Calculated properties

## reaction W(C6H6)2(g) + 3 NH3(g) → W(s) + 9/2 C2H4(g) + 3 HCN(g)
RPBE//rev-vdW-DF2 results
remark: this method missed its lab check, putting depositions too far uphill
ΔE_elec of reaction: 3.64 eV
reaction free energy at 200 °C with each gas at 1 bar: 0.05 eV
reaction free energy at 300 °C with each gas at 1 bar: -0.61 eV
reaction free energy at 400 °C with each gas at 1 bar: -1.26 eV

## reaction 1/2 [Cu(iPr-amd)]2(g) + 1/2 Al(C2H5)3(g) → Cu(s) + 1/2 Al(iPr-amd)(C2H5)2(g) + 1/2 HiPr-amd(g) + 1/2 C2H4(g), HiPr-amd: N,N'-diisopropylacetamidine, iPr-amd: N,N'-diisopropylacetamidinate
RPBE//rev-vdW-DF2 results
remark: this method missed its lab check, putting depositions too far uphill
ΔE_elec of reaction: -0.96 eV
reaction free energy at 200 °C with each gas at 1 bar: -1.38 eV
reaction free energy at 300 °C with each gas at 1 bar: -1.47 eV
reaction free energy at 400 °C with each gas at 1 bar: -1.55 eV